Computed values

transition-state theory on r²SCAN+rVV10 gives the reaction O-H* + Ru(dmbd)(CO)3 → O-Ru(CO)3(dmbd·H)* (Ru(dmbd)(CO)3 = tricarbonyl(2,3-dimethylbutadiene)ruthenium) on methylated amorphous SiO2 with 2.8 Si-CH3/nm² and 1.4 OH/nm² (model of SiOCH) (1.45 nm² cell, gas at 10 Pa) (remark: this method missed its lab check on sticking probabilities; a lower path may exist; one patch of a glass that a learned potential made; the product can fall back, so it assumes a further step that takes 1 s; the slab may have a lower form) a log10 of the net rate per site in s⁻¹, ignoring competing reactions (150 °C) of -9.1, a log10 of the net rate per site in s⁻¹, ignoring competing reactions (250 °C) of -9.5, a log10 of the net rate per site in s⁻¹, ignoring competing reactions (350 °C) of -10.4 and a log10 of the net rate per site in s⁻¹, ignoring competing reactions (450 °C) of -11.0. transition-state theory on HSE06-D3(BJ)//r²SCAN+rVV10 predicts that the reaction Mo(CO)6 → Mo(CO)5* + CO on β-Si3N4(0001) with Cl and NH coverages of 6.0 and 6.0 nm⁻² (1.50 nm² cell, gas at 10 Pa) (remark: r2SCAN+rVV10 missed its lab check on sticking probabilities) has a log10 of the net rate per site in s⁻¹, ignoring competing reactions (150 °C) of -12.7, a log10 of the net rate per site in s⁻¹, ignoring competing reactions (250 °C) of -10.1, a log10 of the net rate per site in s⁻¹, ignoring competing reactions (350 °C) of -8.4 and a log10 of the net rate per site in s⁻¹, ignoring competing reactions (450 °C) of -7.1. transition-state theory on optB88-vdW//r²SCAN+rVV10 gives the reaction Hf(OtBu)4 → Hf(OtBu)3* + OtBu* (Hf(OtBu)4 = tetrakis(tert-butoxo)hafnium) at a full inhibitor layer of ethanol (bound by EtOH → C2H5O* + ½ H2; 4.7 per nm²) on clean Cu(111) (1.48 nm² cell, gas at 10 Pa) (remark: not checked against measurements; the inhibitors move aside, over an unknown barrier; the product can fall back, so it assumes a further step that takes 1 s; with estimated vibrations) a log10 of the net rate per site in s⁻¹, ignoring competing reactions (150 °C) of -38.8, a log10 of the net rate per site in s⁻¹, ignoring competing reactions (250 °C) of -34.4 and a log10 of the net rate per site in s⁻¹, ignoring competing reactions (350 °C) of -31.4. transition-state theory on rev-vdW-DF2//r²SCAN+rVV10 predicts that the reaction [C6H17N2Si]* + Ru(tmm)(CO)3 → [C6H17N2Si]Ru(tmm)(CO)2* + CO (Ru(tmm)(CO)3 = tricarbonyl(trimethylenemethane)ruthenium) at a full inhibitor layer of bis(dimethylamino)dimethylsilane (bound by SiMe2(NMe2)2 → SiC6H17N2* + ½ H2; 2.0 per nm²) on bare Mo(110) (1.54 nm² cell, gas at 10 Pa) (remark: not checked against measurements; an upper limit; from a constrained structure, not a true saddle; the final products' energy is unknown; the true top may be higher; with estimated vibrations) has a log10 of the net rate per site in s⁻¹, ignoring competing reactions (150 °C) of -19.8, a log10 of the net rate per site in s⁻¹, ignoring competing reactions (250 °C) of -16.6 and a log10 of the net rate per site in s⁻¹, ignoring competing reactions (350 °C) of -14.4. transition-state theory on rev-vdW-DF2//r²SCAN+rVV10 predicts that the reaction [C4H9O3P]H* + MoO2Cl2 → [C4H9O3P]MoO2Cl* + HCl at a full inhibitor layer of butylphosphonic acid (bound by BuPO3H2 + OH* → PC4H10O3* + H2O; 5.4 per nm²), less one molecule per cell, on amorphous Al2O3 film surface with an areal OH density of 7.2/nm² (1.11 nm² cell, gas at 10 Pa) (remark: not checked against measurements; no saddle was found; one patch of a glass that a learned potential made; the products lie above the transition state; the reference layer relaxed to a lower form; the slab has a lower form; with estimated vibrations) has a log10 of the net rate per site in s⁻¹, ignoring competing reactions (250 °C) of 0.3, a log10 of the net rate per site in s⁻¹, ignoring competing reactions (400 °C) of 0.0 and a log10 of the net rate per site in s⁻¹, ignoring competing reactions (550 °C) of -0.1. transition-state theory on rev-vdW-DF2//r²SCAN+rVV10 predicts that the reaction O-[C3H9Si]* + Hf(MeCp)2Me(OMe) → O-Hf(MeCp)2(OMe)* + [C3H9Si]Me (Hf(MeCp)2Me(OMe) = methoxo(methyl)bis(methylcyclopentadienyl)hafnium) at a full inhibitor layer of (dimethylamino)trimethylsilane (bound by SiMe3(NMe2) + H* → SiC3H9* + C2H7N; 2.5 per nm²), less one molecule per cell, on amorphous HfO2 with 6.7 OH per nm² (1.19 nm² cell, gas at 10 Pa) (remark: not checked against measurements; an unconfirmed saddle; one patch of a glass that a learned potential made; with estimated vibrations) has a log10 of the net rate per site in s⁻¹, ignoring competing reactions (150 °C) of -30.7, a log10 of the net rate per site in s⁻¹, ignoring competing reactions (250 °C) of -25.9 and a log10 of the net rate per site in s⁻¹, ignoring competing reactions (350 °C) of -22.6. transition-state theory on optB88-vdW//r²SCAN+rVV10 predicts that the reaction Mo(NMe2)4 → Mo(NMe2)3* + NMe2* (Mo(NMe2)4 = tetrakis(dimethylamido)molybdenum) at a full inhibitor layer of acetic acid (bound by AcOH → C2H3O2* + ½ H2; 7.4 per nm²), less one molecule per cell, on clean W(110) (1.48 nm² cell, gas at 10 Pa) (remark: not checked against measurements; from a constrained structure, not a true saddle; the final products' energy is unknown; the inhibitors move aside, over an unknown barrier; with estimated vibrations) has a log10 of the net rate per site in s⁻¹, ignoring competing reactions (150 °C) of -50.6, a log10 of the net rate per site in s⁻¹, ignoring competing reactions (250 °C) of -42.1 and a log10 of the net rate per site in s⁻¹, ignoring competing reactions (350 °C) of -36.3. transition-state theory on optB88-vdW//r²SCAN+rVV10 gives the reaction RuO4 → RuO3* + O* at a full inhibitor layer of butanethiol (bound by BuSH → C4H9S* + ½ H2; 5.7 per nm²) on bare Ru(0001) (1.57 nm² cell, gas at 10 Pa) (remark: not checked against measurements; each molecule is taken to wait as the bound ion; from a constrained structure, not a true saddle; the adsorbed precursor is ionized, so this holds only at about one per cell; the inhibitors move aside, over an unknown barrier; the rate leaves out the wait in a deeper state, so may be far too fast; the top may be a constrained point on the way into the layer; with estimated vibrations) a log10 of the net rate per site in s⁻¹, ignoring competing reactions (150 °C) of -4.5, a log10 of the net rate per site in s⁻¹, ignoring competing reactions (250 °C) of -2.1 and a log10 of the net rate per site in s⁻¹, ignoring competing reactions (350 °C) of -1.6. transition-state theory on r²SCAN+rVV10 predicts that the reaction Ru(tmm)(CO)3 → Ru(tmm)(CO)2* + CO (Ru(tmm)(CO)3 = tricarbonyl(trimethylenemethane)ruthenium) at a full inhibitor layer of acetic acid (bound by AcOH + OH* → C2H3O2* + H2O; 4.1 per nm²), less one molecule per cell, on amorphous MoO3 with 4.1 OH/nm² (model of the native oxide on Mo) (1.46 nm² cell, gas at 10 Pa) (remark: not checked against measurements; a structure isn't fully relaxed; from a constrained structure, not a true saddle; one patch of a glass that a learned potential made; the reference layer relaxed to a lower form; the separated products may be too high; with estimated vibrations) has a log10 of the net rate per site in s⁻¹, ignoring competing reactions (150 °C) of -15.1, a log10 of the net rate per site in s⁻¹, ignoring competing reactions (250 °C) of -12.2 and a log10 of the net rate per site in s⁻¹, ignoring competing reactions (350 °C) of -10.3. transition-state theory on r²SCAN+rVV10 gives the reaction SiH3(nBu) → C4H11Si* + H* (by C-H scission, with the H going to the surface's N; SiH3(nBu) = butylsilane) on clean TiN(100) (1.16 nm² cell, gas at 10 Pa) (remark: this method missed its lab check on sticking probabilities; the product can fall back, so it assumes a further step that takes 1 s; with estimated vibrations) a log10 of the net rate per site in s⁻¹, ignoring competing reactions (150 °C) of -10.3, a log10 of the net rate per site in s⁻¹, ignoring competing reactions (250 °C) of -11.0, a log10 of the net rate per site in s⁻¹, ignoring competing reactions (350 °C) of -11.5 and a log10 of the net rate per site in s⁻¹, ignoring competing reactions (450 °C) of -11.8. transition-state theory on HSE06-D3(BJ)//r²SCAN+rVV10 gives the reaction O-[C4H12NSi]* + HfCl4 → O-HfCl3* + [C4H12NSi]Cl* at a full inhibitor layer of bis(dimethylamino)dimethylsilane (bound by SiMe2(NMe2)2 + H* → SiC4H12N* + C2H7N; 2.0 per nm²), less one molecule per cell, on amorphous TiO2 with 4.1 OH per nm² (1.46 nm² cell, gas at 10 Pa) (remark: not checked against measurements; a higher saddle may lie on the way; one patch of a glass that a learned potential made; the product can fall back, so it assumes a further step that takes 1 s; with estimated vibrations) a log10 of the net rate per site in s⁻¹, ignoring competing reactions (150 °C) of -12.9, a log10 of the net rate per site in s⁻¹, ignoring competing reactions (250 °C) of -10.5 and a log10 of the net rate per site in s⁻¹, ignoring competing reactions (350 °C) of -8.8.